DFT results

Within r2SCAN, an O atom (bonded to 4 In; 3.14 Å from the defect) at interstitial H (charge -1; as H on metal; nearest metals In at 1.8 Å, In at 2.1 Å, In at 2.3 Å, In at 2.8 Å and In at 3.5 Å) in amorphous In-Ga oxide (In:Ga = 3:1) (remark: not checked against measurements; a learned potential made the glass; usually not the lowest form at this charge; without the cell's charged background, about 0.2 eV higher per unit of positive charge; with the core hole its sign may differ) is found to have an initial-state oxygen 1s core-electron binding energy minus its mean value in the film without defects of 0.13 eV and an O 1s BE shift (initial state only, same atom, defective minus pristine) of -0.30 eV. Within harmonic transition-state theory on optB88-vdW//rev-vdW-DF2, the cleavage of the N,N'-dimethylacetamidinate ligand from AlH(Me-amd) adsorbed on Co(0001) (both fragments remaining adsorbed) (Me-amd: N,N'-dimethylacetamidinate) (remark: the same calculation in rev-vdW-DF2 missed its lab check on barriers) is found to have a decadic logarithm of the forward rate coefficient in s⁻¹ at 200 °C of -0.8, a decadic logarithm of the forward rate coefficient in s⁻¹ at 300 °C of 1.0, a decadic logarithm of the forward rate coefficient in s⁻¹ at 400 °C of 2.3 and a log10(k_rev/s⁻¹) at 300 °C, per site at unit coverages of 9.6. Within HSE06, an N atom (bonded to 4 Ga at 1.95 to 2.00 Å; 3.1 Å from the defect's centre; 6.2 Å into the GaN from the interface at the N face (000-1) of GaN) at an N vacancy (charge 0; spin moment 1 μB; 6.2 Å into the GaN from the interface at the N face (000-1) of GaN) in a stack of pseudomorphic Al0.25Ga0.75N on GaN(0001) (remark: one small model of the interface; the alloy is an ordered stand-in) is found to have a ground-state intrinsic atomic orbital charge q_IAO of N of -0.84 e. An O atom (bonded to 1 Ga and 3 Zn at 1.84 to 2.15 Å) in amorphous ternary oxide containing gallium and zinc in a mole ratio of 1 to 5 (sample 4, generated by quenching, no defect introduced) was studied in r2SCAN (remark: such values missed their lab check; a learned potential made the glass), where its NQCC C_Q for ¹⁷O equals -2.71 MHz and its EFG asymmetry parameter η equals 0.64. H on As's site in Al4Sb3As in P-43m (an ordered alloy) was studied in DD-RSH-CAM (remark: spin-orbit coupling matters here, and is left out), where its (2+/0) charge transition level above the VBM equals 0.54 eV and its (2+/0) charge transition level below the CBM equals 0.93 eV. Within RPBE on r2SCAN+rVV10 geometries, a short-circuited TiN(111)/Hf0.5Zr0.5O2(001)/TiN(111) capacitor with a polar Pca2_1 film and Ti-terminated electrodes (8 cation planes thick, ordered alloy, rock-salt TiN strained to fit the film, abrupt single-domain model, polarization counted from cubic fluorite, with 1/2 H added for each outermost cation at its top interface, at the top electrode) (remark: the same calculation in r2SCAN+rVV10 missed its lab check; includes any change in the interface's bonding) is found to have a ferroelectric modulation of the electron barrier height (polarisation away from minus towards the electrode) of -0.44 eV. Within PBE0-D3(BJ)//ωB97X-D3(BJ), the complex of SiF2(CH2CH3)2 with Zn(C2H5)F formed when SiF3CH2CH3 and Zn(C2H5)2 exchange ligands in the gas phase (spin multiplicity 1) (remark: not checked against measurements) is found to have a ΔH(298 K) relative to separated reactants of -4.1 kJ/mol. Within PBE0-D3(BJ)/SMD//B3LYP-D4, the aqueous cleavage of the W-O bond of WO2(OH)-OWO2OH (a cluster model of WO3) by HF (1 further explicit water, etchant at 1 mol/L, a path on which the metal first binds the new group) (remark: this method missed its lab check; includes the metal's uptake of water; the metal may hold too few waters; forms with a further bridge, which can be much lower, were left out) is found to have a free energy of the pre-reaction complex with respect to the isolated reactants at 25 °C of 8.4 kJ/mol, a G(TS1) − G(separated reactants) for W–F bond formation with H transfer at 25 °C of 25.9 kJ/mol, a Gibbs free energy change from the separated reactants to the bond-intact intermediate bearing a new non-water ligand on the metal center at 25 °C of -25.3 kJ/mol and a relative Gibbs energy of the post-reaction complex (25 °C, separated reactants as zero) of 6.0 kJ/mol. Within r2SCAN+rVV10, the band of the wag of H bonded to Ru and Si (2 modes per cell) at the reacting site before the step SiH2Cl* → SiH2* + Cl* (earlier: SiH2Cl2 dissociates at its bond to Cl) on adsorbate-free Ru(0001) (cell area 1.0 nm²) (remark: not checked against measurements; two H had left the Si atom beforehand, which the equation doesn't show) is found to have an infrared intensity I⊥ (per cell, field perpendicular to the surface plane) of 0.0 km/mol. Within harmonic transition-state theory on RPBE//rev-vdW-DF2, the reaction SiCl2N(CH3)2* → SiClN(CH3)2* + Cl* on Ni/Si-terminated NiSi(010) (axes b < a < c) (remark: the barrier may be too low, as DFT didn't follow the whole path) is found to have a decadic logarithm of the forward rate coefficient in s⁻¹ at 200 °C of 8.2, a decadic logarithm of the forward rate coefficient in s⁻¹ at 300 °C of 8.9, a decadic logarithm of the forward rate coefficient in s⁻¹ at 400 °C of 9.4 and a log10(k_rev/s⁻¹) at 300 °C, per site at unit coverages of 1.6. The reaction Hf* + 4 F* + Hacac(g) → Hf vacancy + HfF3(acac)(g) + HF(g) at a top Hf atom (originally bonded to 6 F; already out on the surface, 6.3 Å from its lattice site) on F-terminated m-HfO2(-111) (18.3 F nm⁻²) (with surface reconstruction, 1.31 nm² surface cell) was studied in HSE06-D3(BJ)//r2SCAN+rVV10 (remark: r2SCAN+rVV10 missed its lab check on which materials etch; the surface has many rebuilt forms, and lower ones may exist; the surface is metastable, as it has a lower form), where its overall reaction energy per atom removed equals 2.17 eV. a free-standing (010) film of 6 cation layers cut from polar orthorhombic (Pca21) HfO2 (polar axis c, 2×1 cell, bare, doped with 2 La for Hf and 1 O vacancy per 53 Å² cell, dopants in the middle layers) was studied in PBEsol on r2SCAN+rVV10 geometries (remark: not checked against measurements; includes the doped film's leaving its phase), where its dopant solution energy (source: hexagonal La2O3, sink: monoclinic HfO2) equals -0.429 eV per La. Within r2SCAN ΔSCF on r2SCAN+rVV10 geometries, a surface Mg atom (bonded to 5 O, and to I of the adsorbate; level with the adsorbate-free surface's top heavy atom; one of 2 alike) beside intact adsorbed SiH2I2 on clean (100)-oriented MgO surface (adsorption density 0.71 nm⁻²) (remark: its lab check passed, but had no case like this; its calibration, in a metal, may not carry over) is found to have a Mg 2p3/2 core-level binding energy (CLBE, from the surface's pre-adsorption vacuum level, aligned to one measured peak) of 53.85 eV. Within rev-vdW-DF2, the band of the bend of OH bonded to two Al (the 3rd highest in wavenumber of 3 such; one mode per cell) at the reacting site before the step O-H* + HfCl4 → O-HfCl3* + HCl on OH-terminated amorphous Al2O3 (7.2 OH nm⁻²) (cell area 1.1 nm²) (remark: such values missed their lab check in r2SCAN+rVV10; one small patch, and a learned potential made the glass; other bonds also changed, which the equation doesn't show; less sure, as it couples to atoms that were held) is found to have an ω_harm of 695 cm-1. Within HSE06, a chromium-on-aluminum substitution in Al8SbAs7 in F-43m (ordered alloy, 16e site, 3 As + 1 Sb neighbours at a mean 2.49 Å) (remark: less sure for a partly filled d or f shell; this method missed its lab check) is found to have a (+/0) charge transition level above the VBM of 0.17 eV, a (+/0) charge transition level below the CBM of 1.49 eV, a (0/-) charge transition level above the VBM of 0.93 eV and a (0/-) charge transition level below the CBM of 0.73 eV. Within harmonic transition-state theory on RPBE//rev-vdW-DF2, the fragmentation of surface-bound SiH3CH3 into CH3 and SiH3 adsorbates on Si-terminated TaSi2(10-12) after preadsorption of 6.5 × 10¹⁴ I atoms/cm² (surface cell area 1.53 nm²) (remark: the surface itself rearranges; the layer rearranges into a higher form than its reference, and a lower one may exist; an adsorbed state may be short-lived; the barrier may be far too high, as the path may not begin at the reactant's lowest pose; the search may have missed a lower arrangement of the layer; only an estimate, as no saddle converged) is found to have a log10(k_rev/s⁻¹) at 300 °C, per site at unit coverages of 8.7. An O atom (neighbours Ga at 1.80 Å (which has 4 O), Ga at 1.82 Å (4 O), Zn at 1.97 Å (5 O)) in amorphous ternary oxide containing gallium and zinc in a mole ratio of 5 to 1 (sample 7, generated by quenching, no defect introduced) was studied in LAK ΔSCF on r2SCAN geometries (remark: not checked against measurements; a learned potential made the glass), where its XPS chemical shift ΔEb of the O 1s level relative to its mean in the defect-free film equals -0.34 eV. A Ti atom (in C4H12N2Ti; bonded to 2 N, and to 3 Ir of the surface) of the adsorbed product of the step Ti(NMe2)3* → Ti(NMe2)2* + NMe2* (earlier: Ti(NMe2)4 dissociates at its bond to NMe2) on adsorbate-free Ir(111) (adsorption density 0.98 nm⁻²) was studied in RPBE ΔSCF on r2SCAN+rVV10 geometries (remark: its lab check passed, but had no case like this; its calibration, in a metal, may not carry over; the product may have lower forms; less sure for a transition metal in a compound), where its Ti 2p3/2 core-level binding energy (CLBE, Fermi-level reference, aligned to one measured peak) equals 454.54 eV. The etch step Cl2(g) → Cl (held as an anion, near the surface but with no covalent bond to it) + Cl (on a further Ge and a further Si), with the surface's Ge-Si parted (the first reaction of Cl2 near the Si-Ge back bond of (*Ge)2(*GeCl)SiCl) on chlorine-passivated Si0.5Ge0.5(100)-2×1 surface with a single Cl bonded to every dimer atom (near the site: one Ge that starts bonded to Si at 2.38, Ge at 2.44, Ge at 2.44 and Ge at 2.45 Å, 1.22 nm² cell) was studied in transition-state theory on HSE06-D3(BJ)//r2SCAN+rVV10 (remark: r2SCAN+rVV10 missed its lab check on barriers; another bond may react more easily; one random arrangement of the alloy), where its log10 of the elementary-step rate per free surface site in s⁻¹ from the gas at p = 1 Torr and T = 25 °C equals -6.6, its log10 of the elementary-step rate per free surface site in s⁻¹ from the gas at p = 1 Torr and T = 250 °C equals -2.7, its log10 of the elementary-step rate per free surface site in s⁻¹ from the gas at p = 1 Torr and T = 600 °C equals -0.6, its log base 10 of the per-second reaction rate constant of the adsorbed species at 25 °C equals 0.0 and its log base 10 of the per-second reaction rate constant of the adsorbed species at 250 °C equals 5.0. A hafnium-on-silicon substitution complexed with interstitial copper in α-quartz silicon(IV) oxide in P3221 (charge +2, spin 1/2, about C1 symmetry, nucleus: O with 2 Si at 1.65 to 1.66 Å and 1 Cu at 2.24 Å, 2.24 Å from the atom with the most spin) was studied in HSE06, where its ¹⁷O principal hyperfine coupling constant (smallest in magnitude) equals -13.0 MHz, its oxygen-17 hyperfine interaction tensor eigenvalue with the middle absolute value equals -13.0 MHz, its principal component of A(¹⁷O) with the largest absolute value equals -30.9 MHz and its core-polarization contribution to the ¹⁷O isotropic hyperfine coupling constant equals 4.17 MHz. A freestanding 4.02 nm thick membrane with (0001) surface orientation, made of rhenium (Re) in P63/mmc (18-layer slab) was studied in RPBE on rescaled r2SCAN geometries (remark: this method missed its lab check on elements' work functions), where its work function Φ equals 4.74 eV. An O atom (bonded to 2 In and 2 Zn; 2.92 Å from the defect) at an O vacancy (charge +2; the missing O was bonded to 1 In, 2 Ga and 1 Zn; nearest metals In at 2.0 Å, Ga at 2.3 Å, Zn at 2.4 Å, Ga at 2.4 Å and In at 2.7 Å) in amorphous In-Ga-Zn oxide (In:Ga:Zn = 1:3:2) was studied in r2SCAN (remark: not checked against measurements; a learned potential made the glass; includes a lasting rearrangement of the glass; without the cell's charged background, about 0.2 eV higher per unit of positive charge; with the core hole its sign may differ), where its initial-state oxygen 1s core-electron binding energy minus its mean value in the film without defects equals -0.09 eV and its O 1s BE shift (initial state only, same atom, defective minus pristine) equals 0.43 eV. A cadmium-on-gallium substitution complexed with an oxygen-on-phosphorus substitution in 3C-gallium monophosphide (lowest formation energy configuration for each q) was studied in HSE06 (remark: not checked against measurements), where its lowest eigenvalue of the elastic dipole tensor in charge state 0 (positive for lattice expansion) equals -5.4 eV, its median of the three elastic dipole tensor eigenvalues for the defect with charge 0 (positive when the crystal tends to expand) equals -5.4 eV and its largest eigenvalue of the defect force-dipole tensor at charge 0 (positive when the defect expands the lattice) equals -2.4 eV. Within r2SCAN, an In vacancy near the interface of HfO2 on In-terminated InAs(001) (3.5 Å into the InAs from interface 2, the lower cation-terminated (001) face of InAs against HfO2, at a site bonded to 4 As) (remark: one site in one model; the defect moves or rebonds away from this site; not converged with the cell's size; the same calculation in HSE06 missed its lab check) is found to have an effective correlation energy U (negative for negative-U behavior), charge state 0 of -0.75 eV.